Calculated properties

When the first intermediate along the pathway for F⁻-induced breaking of the Si-Sn bond of SiH$_2$(OH)-SnH$_3$ in water, with SiH$_2$(OH)-SnH$_3$ as a SiGeSn cluster model (3 further explicit waters, etchant at 1 mol/L, associative path; at this point: adduct) is calculated with ωB97M-V/SMD//B3LYP-D4, the Wiberg index of the scissile Si–Sn bond to the leaving group is 0.91, the central Si atomic charge (IAO) is 0.89 e, the IAO partial charge of the leaving tin atom is 0.38 e and the Wiberg index of the Si–F bond just formed is 0.37.